Si0.5Ge0.5(100)-(2×1), with one H on each dimer atom, etch step (*Ge)(*Si)(*SiH)GeF + HF(g) → (*Si)(*SiH)GeF2 + *GeH (HF breaking the Ge-Ge back bond), at the Ge that starts bonded to F at 1.77, Si at 2.40, Si at 2.47 and Ge at 2.44 Å, whose 2.44 Å bond breaks, 1.22 nm² cell by rev-vdW-DF2//r2SCAN+rVV10 (remark: r2SCAN+rVV10 missed its lab check on barriers; one random arrangement of the alloy) -> activation barrier (from the adsorbed state) 1.69 eV, transition-state energy (relative to the separated reactants) 1.19 eV, reverse barrier 0.99 eV
In-Ga-Zn oxide (amorphous, 1:4:1 metal atomic ratio), Ga atom (bonded to 4 O; 3.17 Å from the defect) at an O vacancy (charge 0; the missing O was bonded to 1 Ga and 2 Zn; nearest metals Zn at 1.5 Å, Ga at 1.7 Å, Zn at 1.9 Å, Ga at 3.2 Å and In at 3.6 Å) by r²SCAN (remark: such values missed their lab check; a learned potential made the glass; includes a lasting rearrangement of the glass) -> quadrupole coupling C_Q of ⁷¹Ga 14.3 MHz, field-gradient asymmetry η 0.71